When Mg₃O₅Zn₂ (space group No. 166) is calculated with PBE (remark: doubtful: it includes the strain energy of another functional's geometry), the formation enthalpy is -2.06 eV atom⁻¹. When NbN (space group P63mc) is calculated with revPBE (remark: doubtful: it includes the strain energy of another functional's geometry), the formation enthalpy is -0.66 eV atom⁻¹. Experiment gives NbN (phase not stated) a formation enthalpy of -59 kcal/mol, or -1.28 eV/atom (298 K). We ran PBE on GeNi₂Pt₂Si₃ (space group No. 6) (remark: doubtful: it includes the strain energy of another functional's geometry) and found that its formation enthalpy is -0.49 eV atom⁻¹. When MoReS₈W₂ (space group No. 187) is calculated with PBE+D3(BJ), the formation enthalpy is -0.83 eV atom⁻¹. When C₃Ge₅Si₂ (space group No. 8) is calculated with PBEsol, the formation enthalpy is 0.53 eV atom⁻¹. We ran PBE+U on Cr₂F₆Hg₂O (space group No. 141) and found that its formation enthalpy is -2.21 eV atom⁻¹. We ran r2SCAN+rVV10 on Al₄Co₂Pt (space group No. 8) (remark: doubtful: it includes the strain energy of another functional's geometry) and found that its formation enthalpy is -0.53 eV atom⁻¹. We ran SevenNet-0 (machine-learned potential) on SbO2 (space group P42/mnm) and found that its formation enthalpy is -1.27 eV atom⁻¹. Measurements on Sb2O4 (cervantite, Pna21) find a formation enthalpy of -907.5 kJ/mol (298.15 K). We ran PBEsol on Ba2ZrTiO6 (space group P4mm) and found that its formation enthalpy is -3.31 eV atom⁻¹. We ran PBEsol on Co₂Ge (space group No. 62) (remark: doubtful) and found that its formation enthalpy is -0.22 eV atom⁻¹. We ran PW91 on C₂SiTa₂V (space group No. 107) (remark: doubtful: it includes the strain energy of another functional's geometry) and found that its formation enthalpy is -0.33 eV atom⁻¹. We ran vdW-DF-cx on ReS₃TeV (space group No. 156) (remark: doubtful: it includes the strain energy of another functional's geometry) and found that its formation enthalpy is -0.58 eV atom⁻¹. When Sn2SSe2Te (space group P3m1) is calculated with r²SCAN (remark: doubtful: it includes the strain energy of another functional's geometry), the formation enthalpy is -0.09 eV atom⁻¹. We ran PBEsol on NiPd₂RuSi₄ (space group No. 6) and found that its formation enthalpy is -0.63 eV atom⁻¹. We ran PBEsol on LaLuO₆Sc₂ (space group No. 146) and found that its formation enthalpy is -3.52 eV atom⁻¹. We ran TPSS on ClF₆K₂Pb (space group No. 225) (remark: doubtful: it includes the strain energy of another functional's geometry) and found that its formation enthalpy is -1.89 eV atom⁻¹. We ran PBE on CdMg₃S₂Se₂ (space group No. 156) and found that its formation enthalpy is -1.16 eV atom⁻¹. When CuNb (space group No. 166) is calculated with PBE, the formation enthalpy is 0.25 eV atom⁻¹. We ran LDA on Cu₂GaInO₄ (space group No. 164) and found that its formation enthalpy is -1.36 eV atom⁻¹. We ran PBEsol on C₃Ge₅Si₈ (space group No. 8) and found that its formation enthalpy is 0.29 eV atom⁻¹. We ran MACE-MPA-0 (machine-learned potential) on CNNbW (space group No. 156) and found that its formation enthalpy is -0.41 eV atom⁻¹. We ran PBE on Be₃La₂P₄ (space group No. 187) and found that its formation enthalpy is -0.64 eV atom⁻¹. We ran PBE on Fe₁₅Ga₂Nd₂ (space group No. 166) and found that its formation enthalpy is 0.00 eV atom⁻¹. When CsF₅RbV (space group No. 63) is calculated with PBE+U, the formation enthalpy is -3.13 eV atom⁻¹. When CdO₄Zn₃ (space group No. 12) is calculated with PBEsol (remark: doubtful: it includes the strain energy of another functional's geometry), the formation enthalpy is -1.35 eV atom⁻¹. We ran PBE+D3(BJ) on ReS₄Zr (space group No. 187) and found that its formation enthalpy is -0.89 eV atom⁻¹. We ran PBEsol on Au₃Ni₃Sn₂ (space group No. 38) and found that its formation enthalpy is -0.02 eV atom⁻¹. We ran MACE-MPA-0+D3(BJ) (machine-learned potential) on O₃SrTi (space group No. 160) and found that its formation enthalpy is -3.39 eV atom⁻¹. Measurements on O3SrTi (perovskite, Pm-3m) find a formation enthalpy of -3.44 eV/atom (298 K). We ran PET-OMat-S+D3(BJ) (machine-learned potential) on Al₃BN₄ (space group No. 36) and found that its formation enthalpy is -1.32 eV atom⁻¹. We ran SevenNet-0 (machine-learned potential) on NiSiTa (space group No. 216) and found that its formation enthalpy is -0.42 eV atom⁻¹. We ran PBEsol on HfO₆Pb₂Sn (space group No. 123) and found that its formation enthalpy is -2.05 eV atom⁻¹. When O₆Pb₃S (space group No. 63) is calculated with r2SCAN+rVV10, the formation enthalpy is -1.54 eV atom⁻¹. When O6Pb3S (phase not stated) is measured, the formation enthalpy is -344 kcal/mol (298 K).